Task: estimate the r2SCAN ΔSCF on r2SCAN+rVV10 geometries result for an O atom (in C6H17HfN2O; bonded to H and Hf, and to Hf of the surface) of the adsorbed product of the step O-Hf(NEtMe)3* + H2O → O-Hf(NEtMe)2(OH)* + HNEtMe (earlier: Hf(NEtMe)4 binds at O-H and loses NEtMe as HNEtMe) on hydroxylated monoclinic HfO2(001) surface (7.6 bridging OH/nm²) (coverage 0.95 per nm²) (remark: not checked against measurements; the product may have lower forms).
Answer: core-level O 1s binding-energy shift (relative to O bonded to 2 H in gaseous H2O) -2.97 eV, initial-state part of the O 1s shift (relative to O bonded to 2 H in gaseous H2O) 0.26 eV and final-state (screening) part of the O 1s shift (relative to O bonded to 2 H in gaseous H2O) -3.23 eV

Task: estimate the r2SCAN ΔSCF result for Ge on Hf's site in HfSiO4 [I41/amd] (charge 0, atom: O with 1 Si at 1.66 Å, 1 Ge at 1.92 Å and 1 Hf at 2.35 Å, 1.9 Å from the defect) (remark: such values missed their lab check).
Answer: core-level O 1s binding-energy shift (relative to the perfect crystal) 0.42 eV, initial-state part of the O 1s shift (relative to the perfect crystal) 0.62 eV and final-state (screening) part of the O 1s shift (relative to the perfect crystal) -0.20 eV

Task: estimate the HSE06 ΔSCF on r2SCAN geometries result for an O atom (neighbours Ga at 1.83 Å (which has 4 O), Ga at 1.87 Å (3 O), Zn at 1.90 Å (4 O); 3.48 Å from the defect) at an O vacancy (charge 0; the missing O was bonded to 3 In and 1 Ga; nearest metals In at 1.5 Å, Ga at 1.8 Å, In at 2.6 Å, In at 2.7 Å and Ga at 3.2 Å) in low-density amorphous InGaZnO4 (5.53 g/cm³) (remark: not checked against measurements; a learned potential made the glass; includes a lasting rearrangement of the glass).
Answer: core-level O 1s binding-energy shift (relative to its element's mean in the defect-free film) 0.00 eV

Task: estimate the LAK ΔSCF on r2SCAN geometries result for a hydroxyl's O at an O vacancy holding two H (charge +2) in a-InGaZnO (In:Ga:Zn = 1:3:6) (remark: a learned potential made the glass; without the cell's charged background, about 0.2 eV higher per unit of positive charge; some sites aren't minima in HSE06; some sites include a lasting rearrangement of the glass).
Answer: core-level O 1s binding-energy shift (relative to its element's mean in the defect-free film, mean over 4 sites) 1.51 eV, core-level O 1s binding-energy shift (relative to its element's mean in the defect-free film, lowest of 4 sites) 1.14 eV and core-level O 1s binding-energy shift (relative to its element's mean in the defect-free film, highest of 4 sites) 2.03 eV

Task: estimate the PBEsol ΔSCF on r2SCAN+rVV10 geometries result for an O atom (in C13H17HfO; bonded to C and Hf; accepting an H bond from O) of the adsorbed product of the step O-H* + Hf(MeCp)2Me(OMe) → O-Hf(MeCp)2(OMe)* + CH4 on hydroxylated α-Al2O3(0001), with 15.3 bridging OH per nm² (coverage 0.73 per nm²) (remark: not checked against measurements; the product may have lower forms).
Answer: core-level O 1s binding-energy shift (relative to O bonded to C and Hf in gaseous Hf(MeCp)2Me(OMe)) -1.16 eV

Q: What does HSE06 ΔSCF on r2SCAN geometries give for an O atom (neighbours Ga at 1.87 Å (which has 4 O), Ga at 1.92 Å (4 O), In at 2.15 Å (6 O)) in amorphous In-Ga-Zn oxide (In:Ga:Zn = 2:1:1) (defect-free, quenched sample 7) (remark: not checked against measurements; a learned potential made the glass)?
A: The core-level O 1s binding-energy shift (relative to its element's mean in the defect-free film) is 0.37 eV.

Q: What does PBEsol ΔSCF on HSE06 geometries give for an O atom (bonded to 3 Sn at 2.04 to 2.11 Å; 5.7 Å into the rutile SnO2 from the interface) in a stack of amorphous SiO2 on rutile SnO2(101) (remark: atoms' shifts narrowly missed their lab check; one small model of the interface)?
A: The core-level O 1s binding-energy shift (relative to the mean line inside the rutile SnO2) is -0.19 eV, the initial-state part of the O 1s shift (relative to the mean line inside the rutile SnO2) is -0.18 eV and the final-state (screening) part of the O 1s shift (relative to the mean line inside the rutile SnO2) is -0.01 eV.

Q: What does r2SCAN ΔSCF on HSE06 geometries give for an O atom (bonded to 1 Si at 1.55 Å; 2.9 Å from the defect's centre; 3.7 Å into the amorphous SiO2 from the interface) at a Si dangling bond (backed by three O) with added O (charge -1; 3.0 Å into the amorphous SiO2 from the interface) in a stack of SiO2/Si(001) interface (remark: atoms' shifts narrowly missed their lab check; one small model of the interface; a bond of the stack has broken)?
A: The core-level O 1s binding-energy shift (relative to the mean line inside the amorphous SiO2 without the defect) is -4.21 eV.

Task: estimate the HSE06 ΔSCF on r2SCAN+rVV10 geometries result for an O atom (in O2; bonded to O, and to Ge of the surface; one of 2 alike) of reacted O3 (split into O (on Ge) and O2 (on Ge)) on clean Ge(100)-p(2×2) with buckled dimers (coverage 0.78 per nm²) (remark: not checked against measurements; other products may be lower; less sure, as electrons probably drifted into a level that the hole pulls down).
Answer: core-level O 1s binding-energy shift (relative to O bonded to O in gaseous O3) -5.64 eV

Q: What does PBEsol ΔSCF on HSE06 geometries give for an O atom (bonded to 1 H at 0.98 Å, 1 Zn at 2.09 Å and 2 In at 2.23 to 2.26 Å; bonded to the added H; 2.5 Å into the amorphous InGaZnO4 from the interface) at a Ga vacancy with added H (charge -2; 2.9 Å into the amorphous InGaZnO4 from the interface) in a stack of amorphous SiO2 on amorphous InGaZnO4 (remark: atoms' shifts narrowly missed their lab check; one small model of the interface; includes a wider rearrangement of the stack)?
A: The core-level O 1s binding-energy shift (relative to the same atom without the defect) is 0.56 eV, the initial-state part of the O 1s shift (relative to the same atom without the defect) is -0.09 eV and the final-state (screening) part of the O 1s shift (relative to the same atom without the defect) is 0.65 eV.

Task: estimate the HSE06 ΔSCF on r2SCAN geometries result for the H-O pair (H_i–O_Se) in 2H-WSe2 (2H polytype, at the measured lattice, charge -1, atom: O with 1 H at 1.00 Å and 3 W at 2.21 Å, part of the defect) (remark: such values missed their lab check).
Answer: core-level O 1s binding-energy shift (relative to O on Se's site at charge 0) 1.05 eV

Q: What does PBEsol ΔSCF on HSE06 geometries give for an O atom (bonded to 1 Ga at 1.81 Å and 3 Zn at 2.02 to 2.07 Å; 6.9 Å into the amorphous InGaZn4O7 from the interface) in a stack of amorphous HfO2 on amorphous InGaZn4O7 (remark: atoms' shifts narrowly missed their lab check; one small model of the interface)?
A: The core-level O 1s binding-energy shift (relative to the mean line inside the amorphous InGaZn4O7) is 0.51 eV, the initial-state part of the O 1s shift (relative to the mean line inside the amorphous InGaZn4O7) is 0.30 eV and the final-state (screening) part of the O 1s shift (relative to the mean line inside the amorphous InGaZn4O7) is 0.21 eV.

Task: estimate the LAK ΔSCF on r2SCAN geometries result for the O atom (of those within 4 Å) whose 1s level changes most at an O vacancy (charge 0) in amorphous In-Zn oxide (In:Zn = 1:1) (remark: not checked against measurements; a learned potential made the glass; some sites may ionize in a larger cell; some sites aren't minima in HSE06; some sites include a lasting rearrangement of the glass).
Answer: core-level O 1s binding-energy shift (relative to its element's mean in the defect-free film, mean over 15 sites) -0.03 eV, core-level O 1s binding-energy shift (relative to its element's mean in the defect-free film, lowest of 15 sites) -0.52 eV, core-level O 1s binding-energy shift (relative to its element's mean in the defect-free film, highest of 15 sites) 0.67 eV, scatter (1σ) of the core-level O 1s binding-energy shift (over 15 sites) 0.33 eV, core-level O 1s binding-energy shift (relative to its element's mean in the defect-free film, mean over the 5 sites where it's bonded to 2 In and 2 Zn) -0.02 eV and core-level O 1s binding-energy shift (relative to its element's mean in the defect-free film, mean over the 5 sites where it's bonded to 1 In and 3 Zn) 0.15 eV

Q: What does LAK ΔSCF on r2SCAN geometries give for an O atom (bonded to 1 Al at 2.14 Å, 2 Ti at 2.19 to 2.42 Å and 2 Hf at 2.20 to 2.32 Å; bonded to the added Al; 1.4 Å outside the electrode's outer plane that the polarization points towards) at Al on Ti's site (in the electrode's outer plane that the polarization points towards) in a stack of orthorhombic Hf0.5Zr0.5O2 between TiN(111) electrodes with 5.6 more O per nm² (remark: atoms' shifts narrowly missed their lab check; one small model of the interface; the oxide has a head-to-head domain wall)?
A: The core-level O 1s binding-energy shift (relative to the same atom without the defect) is 0.06 eV.

Q: What does LAK ΔSCF on r2SCAN geometries give for an O atom (of a hydroxyl; neighbours In at 2.10 Å (which has 5 O), In at 2.24 Å (6 O); H at 0.982 Å; 0.98 Å from the defect) at interstitial H (charge -1; as a hydroxyl; nearest metals In at 2.5 Å, In at 2.5 Å, In at 2.8 Å, In at 3.0 Å and In at 3.1 Å) in amorphous indium-gallium oxide (3:1 In:Ga) (remark: a learned potential made the glass; it may ionize in a larger cell; metals trap two of the electrons, and in HSE06 such forms are almost never as stable as charge +1; includes a lasting rearrangement of the glass; without the cell's charged background, about 0.2 eV higher per unit of positive charge)?
A: The core-level O 1s binding-energy shift (relative to its element's mean in the defect-free film) is 0.66 eV.

Q: What does PBEsol ΔSCF on HSE06 geometries give for an O atom (bonded to 1 H at 0.98 Å, 1 Zn at 1.99 Å and 1 In at 2.15 Å; bonded to the added H; 1.5 Å into the amorphous In3GaZn2O8 from the interface) at an O vacancy with added 2 H (charge +4; 2.0 Å into the amorphous In3GaZn2O8 from the interface) in a stack of a-Al2O3 on a-In3GaZn2O8 (remark: atoms' shifts narrowly missed their lab check; one small model of the interface; includes a wider rearrangement of the stack; the passivant doesn't stay bonded at the defect; a final state kept from drawing electrons into an empty level)?
A: The core-level O 1s binding-energy shift (relative to the mean line inside the amorphous In3GaZn2O8 without the defect) is 1.91 eV, the initial-state part of the O 1s shift (relative to the mean line inside the amorphous In3GaZn2O8 without the defect) is 1.10 eV and the final-state (screening) part of the O 1s shift (relative to the mean line inside the amorphous In3GaZn2O8 without the defect) is 0.81 eV.

Task: estimate the PBEsol ΔSCF on r2SCAN geometries result for an O atom (bonded to 5 Ti at 2.05 to 2.23 Å; 0.1 Å from the defect's centre; in the electrode's outer plane) at an N vacancy (in the electrode's outer plane) in a stack of amorphous HfO2 sandwiched between TiN(001) electrodes with 5.2 additional O atoms/nm² (remark: atoms' shifts narrowly missed their lab check; one small model of the interface; the stack has a lower, rebuilt form; atoms move off their sites; the shift's zero is unsure by a few tenths of an eV).
Answer: core-level O 1s binding-energy shift (relative to the mean line 3 to 5.5 Å from the metal in the amorphous HfO2 without the defect) 0.71 eV, initial-state part of the O 1s shift (relative to the mean line 3 to 5.5 Å from the metal in the amorphous HfO2 without the defect) 1.61 eV and final-state (screening) part of the O 1s shift (relative to the mean line 3 to 5.5 Å from the metal in the amorphous HfO2 without the defect) -0.90 eV

Q: What does HSE06 ΔSCF on r2SCAN geometries give for an O atom (neighbours Ga at 1.87 Å (which has 4 O), Zn at 1.97 Å (4 O), Zn at 2.00 Å (4 O), Zn at 2.17 Å (4 O)) in amorphous Ga-Zn oxide (Ga:Zn = 1:2) (defect-free, quenched sample 1) (remark: not checked against measurements; a learned potential made the glass)?
A: The core-level O 1s binding-energy shift (relative to its element's mean in the defect-free film) is 0.57 eV.

Task: estimate the r2SCAN ΔSCF on r2SCAN+rVV10 geometries result for an O atom (bonded to C, and to Zr of the surface; accepting an H bond from O) of intact adsorbed hexafluoroacetylacetone (enol) on clean monoclinic ZrO2(-111) surface (coverage 0.75 per nm²) (remark: not checked against measurements; at best metastable, as a reacted form is lower).
Answer: core-level O 1s binding-energy shift (relative to O bonded to C in gaseous Hhfac) -2.42 eV, initial-state part of the O 1s shift (relative to O bonded to C in gaseous Hhfac) -1.12 eV and final-state (screening) part of the O 1s shift (relative to O bonded to C in gaseous Hhfac) -1.30 eV

Q: What does HSE06 ΔSCF give for an O atom (bonded to 3 Al at 1.79 to 1.81 Å; 2.8 Å from the defect's centre; 1.5 Å into the amorphous Al2O3 from the interface) at an O vacancy with added N (charge -1; 0.1 Å into the amorphous InGaZnO4 from the interface) in a stack of a-Al2O3 on a-InGaZnO4 (remark: atoms' shifts narrowly missed their lab check; one small model of the interface; includes a wider rearrangement of the stack)?
A: The core-level O 1s binding-energy shift (relative to the same atom without the defect) is -0.47 eV.

Q: What does LAK ΔSCF on r2SCAN geometries give for an O atom (neighbours Ga at 1.90 Å (which has 5 O), Ga at 1.93 Å (5 O), Zn at 1.95 Å (4 O), In at 2.28 Å (6 O)) in a-InGaZnO (In:Ga:Zn = 4:2:3) (defect-free, quenched sample 1) (remark: not checked against measurements; a learned potential made the glass)?
A: The core-level O 1s binding-energy shift (relative to its element's mean in the defect-free film) is 0.36 eV.

Task: estimate the PBEsol ΔSCF on r2SCAN geometries result for the vacancy-N pair (V_La–N_O) in hexagonal La2O3 [P-3m1] (charge +2, on the O site with 4 La at 2.37 to 2.45 Å, atom: O with 3 La at 2.28 to 2.32 Å, 2.5 Å from the defect) (remark: such values missed their lab check).
Answer: core-level O 1s binding-energy shift (relative to the same site in the perfect crystal) -0.31 eV and core-level O 1s binding-energy shift (relative to the mean over O's sites in the perfect crystal) -0.18 eV

Q: What does PBEsol ΔSCF on r2SCAN+rVV10 geometries give for an O atom (bonded to Mo) of intact adsorbed MoO2Cl2 on Ir(111), with a quarter layer of O in fcc hollows (2×2) (coverage 0.98 per nm²) (remark: not checked against measurements; a bond of the surface opens)?
A: The core-level O 1s binding-energy shift (relative to O bonded to Mo in gaseous MoO2Cl2, after adding the adsorbate-free surface's work function) is -2.88 eV.

Q: What does HSE06 ΔSCF on r2SCAN geometries give for an O atom (neighbours Ga at 1.80 Å (which has 4 O), Ga at 1.81 Å (4 O); 1.99 Å from the defect) at an O vacancy (charge 0; the missing O was bonded to 2 In and 1 Ga; nearest metals In at 1.7 Å, In at 1.7 Å, Ga at 2.6 Å, Ga at 3.1 Å and Ga at 3.3 Å) in amorphous indium-gallium oxide (2:1 In:Ga) (remark: not checked against measurements; a learned potential made the glass; it may ionize in a larger cell)?
A: The core-level O 1s binding-energy shift (relative to its element's mean in the defect-free film) is -0.71 eV.